CaPtSi (Pnma, No. 62), r2SCAN structure, axes b < a < c / r2SCAN + spin-orbit coupling + Boltzmann transport with a constant relaxation time (remark: the same calculation in r2SCAN missed its lab check on Hall coefficients for a constant mean free path; a component's sign depends on the scattering that is assumed) / 295 K ordinary Hall coeff. (low field, B along a, − for electrons, + for holes): 3.78 ×10⁻¹⁰ m³/C / ordinary R_H (B ∥ b, B → 0, 295 K): -3.73 ×10⁻¹⁰ m³/C / low-field ordinary R_H (295 K, H ∥ c): 1.72 ×10⁻¹⁰ m³/C / direction-averaged initial slope dρ_H/dB of the ordinary Hall resistivity at 295 K (negative if electron-like): 0.589 ×10⁻¹⁰ m³/C
a-InGaZnO (In:Ga:Zn = 3:1:1), Zn atom (neighbours O at 1.98, 2.00, 2.02, 2.08 and 2.11 Å; nearest metal Ga at 2.79 Å), defect-free, quenched sample 2 / HSE06 ΔSCF on r2SCAN geometries (remark: not checked against measurements; a learned potential made the glass) / Zn 2p core-level binding energy shift relative to the Zn average in the defect-free film: -0.19 eV
Al3Nb (I4/mmm, No. 139), magnesium substituting for aluminum (Mg_Al), the 4d Al site, D022 structure / LAK + defect scattering theory (remark: not checked against measurements; only the initial slope, as a whole at.% may add far less; may not be converged with the cell's size) / direction-averaged residual resistivity per atomic percent in the dilute limit: 22.9 μΩ cm per at.%
W(110) (clean surface), reaction [C4H11O3P]* + Mo(CO)6 → [C4H11O3P]Mo(CO)5* + CO at a full inhibitor layer of butylphosphonic acid (bound by BuPO3H2 → PC4H10O3* + ½ H2; 5.4 per nm²), 1.48 nm² cell, gas at 10 Pa / transition-state theory on optB88-vdW//r2SCAN+rVV10 (remark: not checked against measurements; from a constrained structure, not a true saddle; with estimated vibrations) / Arrhenius activation energy of the surface reaction starting from the adsorbed state at 250 °C: 5.41 eV / log10 of the rate constant from the adsorbed state in s⁻¹ at 250 °C: -42.1 / log10 of the fraction of impinging molecules that react at 250 °C: -53.0
an O vacancy near the interface of amorphous Al2O3 on β-Ga2O3(-201), 0.7 Å into the amorphous Al2O3 from interface 2, total charge +1, reaction: H in the O vacancy → the vacancy + H on a nearby anion / r2SCAN + harmonic transition-state theory (remark: one path at one site in one model; only H's modes are counted, with one too many at the saddle; no tunnelling; not checked against measurements) / forward H/D kinetic isotope effect at 125 °C: 0.9 / forward H/D kinetic isotope effect at 400 °C: 1.0
H-covered Si(001)-2×1, strained by −3.0% in its plane, reaction BH3(g) + H* → BH2* + H2(g) (exchange with a surface group; the two bonds swap partners) at a surface Si atom, 2.22 nm² cell / RPBE//r2SCAN+rVV10 (remark: not checked against measurements; other bonds change too) / energy of reaction between isolated reactants and isolated products: 0.04 eV
gaseous CClBrI2⁺, doublet, rearranged, cation of: bromochlorodiiodomethane / ωB97X-D3(BJ) / energy of zero-point vibrations: 0.205 eV / minimum harmonic frequency ω_min: 111 cm-1 / highest harmonic vibrational frequency: 860 cm-1
Co (P63/mmc, No. 194), brittle cleavage along a (0001) sheet of Te solutes occupying Co lattice sites, 4.78 Te per nm² or 1 per 4 primitive cells of the plane, neutral cell, cut between atomic planes 1.98 Å apart, with Te on the relaxed surface after cleaving / PBEsol / E_vac − E_F (of the face with Te): 4.40 eV
aqueous cleavage of the Si-Si bond of Si(SiH3)(PH2)(OH)-SiH3 (a cluster model of silicon with phosphorus) by OH⁻, 3 further explicit waters, etchant at 1 mol/L, associative path / r2SCAN-D4/SMD//B3LYP-D4 (remark: this method missed its lab check) / maximum Gibbs energy rise from the reactants or any minimum to a later transition state at 25 °C: 61.7 kJ/mol / log₁₀(k_TST/s⁻¹) per bond (25 °C, [etchant] = 1 M): 2.0
a-Si3N4 with an areal density of 4.3 per nm² for NH2 and 4.3 per nm² for NH, full inhibitor layer of 2,2,6,6-tetramethyl-3,5-heptanedione (enol) (bound by Hthd + NH2* → C11H19O2* + NH3), 1.16 nm² cell, 1.7 molecules per nm² / r2SCAN+rVV10 (remark: one patch of a glass that a learned potential made; the slab has a lower form; this layer may not form) / highest occupied state of the slab referenced to the vacuum level: -4.31 eV / E_CBM − E_vac of the slab: -1.85 eV
interstitial-site O at the 77° asymmetric boundary joining (9 -5 -4 -3) and (-3 8 -5 -7) grain surfaces in Ru (hcp), site ranked 22 of 116 from the most stable by a learned potential, 1.09 solute atoms per nm² / RPBE (remark: not checked against measurements) / energy of segregation from the most favorable bulk Ru site (negative for exothermic segregation): -1.54 eV
pristine NiAl(110), surface Ni atom (bonded to 6 Al and 4 Ni, and to P of the adsorbate; level with the adsorbate-free surface's top heavy atom) beside intact adsorbed PH3, coverage 1.08 per nm² / r2SCAN on r2SCAN+rVV10 geometries / Bader atomic charge q(Ni) in the electronic ground state: -1.36 e / final-state Bader charge of Ni, including the core-hole charge: -0.61 e
gas-phase DI channel e⁻ + CFBr → 2e⁻ + CF⁺ + Br / r2SCAN-D4//ωB97X-D3(BJ) / thermochemical threshold E_th(0 K): 12.29 eV
gaseous BMe2(OSiMe3), name: dimethyl(trimethylsiloxy)borane / binary-encounter-Bethe (BEB) theory on Hartree-Fock orbitals with an ωB97M-V threshold (remark: not checked against measurements) / maximum total ionisation cross section by electron impact: 20.3 Å² / electron energy E_max at peak ionization cross section: 76 eV
one added water molecule (whole or as two hydroxyls) in amorphous In2O3, at a site beside a void where it rests at charge 0 as two hydroxyls, with O bonded to In at 2.16 Å, In at 2.29 Å, In at 2.31 Å, and O bonded to In at 2.12 Å, In at 2.24 Å, In at 2.63 Å, Fermi level at the conduction band minimum, against water vapour / HSE06 (remark: a learned potential made the glass; not checked against measurements, and a related check on crystals missed; without dispersion; one site in one model) / formation energy at charge 0: -1.47 eV
Mo(110) (clean surface), reaction Ru(EtCp)2 → Ru(EtCp)* + EtCp* (Ru(EtCp)2 = bis(ethylcyclopentadienyl)ruthenium) at a full inhibitor layer of acetylacetone (enol) (bound by Hacac → C5H7O2* + ½ H2; 3.3 per nm²), 1.54 nm² cell, gas at 10 Pa / transition-state theory on rev-vdW-DF2//r2SCAN+rVV10 (remark: not checked against measurements; a surface atom is drawn up, over an unknown barrier; from a constrained structure, not a true saddle; its electronic state is in doubt; the final products' energy is unknown; with estimated vibrations) / common logarithm of the net per-site reaction rate in s⁻¹ at 150 °C, competition from other reactions ignored: -72.5 / common logarithm of the net per-site reaction rate in s⁻¹ at 250 °C, competition from other reactions ignored: -58.9 / common logarithm of the net per-site reaction rate in s⁻¹ at 350 °C, competition from other reactions ignored: -49.7